Calculations on NiAs-type VS (space group P63/mmc) with LDA yield a near-Fermi-level density of states (DOS, window half-width ≈ 0.4 eV) of 0.791 states/eV per atom.
With PBEsol, we obtain for Pd replacing Cu (Pd(Cu)) (site 1 of 4) in orthorhombic PtAg3Cu4 intermetallic (space group Pmm2) (doped with 12.5% palladium) a near-Fermi-level density of states (DOS, window half-width ≈ 0.4 eV) of 0.338 states/eV per atom.
With PBEsol, we obtain for tetragonal TiRhPtZn intermetallic (space group I-4m2) a near-Fermi-level density of states (DOS, window half-width ≈ 0.4 eV) of 0.363 states/eV per atom, a G_VRH of 87.25 GPa, an aggregate Young's modulus Y (VRH) of 230.8 GPa, a C11 of 286.1 GPa, a C12 of 179.1 GPa and a C13 of 183.1 GPa.
With r2SCAN, we obtain for Co substituting for Mn in HfMnPd6 (space group P63/mmc) (1 in 4) a near-Fermi-level density of states (DOS, window half-width ≈ 0.4 eV) of 0.674 states/eV per atom, a spin polarization near EF of -5.51 %, a total spin moment per cell of 15.22 μB and a max. atomic spin moment ms of 4.301 μB.
Calculations on L10 VIr (space group P4/mmm) with HLE17 yield a near-Fermi-level density of states (DOS, window half-width ≈ 0.4 eV) of 1.172 states/eV per atom.
With HSE06, we obtain for AuAl7 (space group Fm-3m) (remark: doubtful) a near-Fermi-level density of states (DOS, window half-width ≈ 0.4 eV) of 0.304 states/eV per atom.
Calculations on RuPdGaAl (space group F-43m) with vdW-DF2 yield a near-Fermi-level density of states (DOS, window half-width ≈ 0.4 eV) of 0.471 states/eV per atom.
Calculations on triclinic Y6Sb2AsTe3 (space group P-1) with HISS yield a near-Fermi-level density of states (DOS, window half-width ≈ 0.4 eV) of 0.300 states/eV per atom.